crystal; symmetry; system; method; remark; result
SiO2 (amorphous, 4.1 surface OH per nm²); -; "surface O atom (bonded to Si, and to C of the adsorbate; 2.2 Å below the adsorbate-free surface's top heavy atom) beside reacted benzaldehyde (inserted into a surface Si-O bond), surface concentration Γ = 0.69 nm⁻²"; r²SCAN on r²SCAN+rVV10 geometries; "one small patch, and a learned potential made the glass; the surface is metastable, as it has a lower form; other products may be lower"; "atoms-in-molecules (AIM) charge on O in the ground state -1.39 e; final-state partial charge on O from Bader analysis, including the charge of the core hole -0.79 e"
monoclinic HfO2; P21/c; Si on Hf's site next to interstitial O, charge 0, on the O site with 4 Hf at 2.14 to 2.25 Å, atom: O with 3 Hf at 2.03 to 2.07 Å and 1 O at 2.28 Å, 2.3 Å from the defect; DFT-r2SCAN; -; "QTAIM atomic charge of O in the ground state -1.26 e; change in O Bader charge relative to the perfect crystal 0.09 e"
bare α-Al2O3(0001); -; "surface O atom (bonded to 3 Al, and to Si of the adsorbate; 0.1 Å above the adsorbate-free surface's top heavy atom; one of 3 alike) beside reacted Si2Cl6 (split into Cl5Si2 (on Al and O) and Cl (on Al)), coverage 0.73 per nm²"; r²SCAN on r²SCAN+rVV10 geometries; other products may be lower; "atoms-in-molecules (AIM) charge on O in the ground state -1.67 e; final-state partial charge on O from Bader analysis, including the charge of the core hole -0.98 e; full span of initial-state O 1s XPS shifts within the set of like atoms (highest − lowest) 0.11 eV"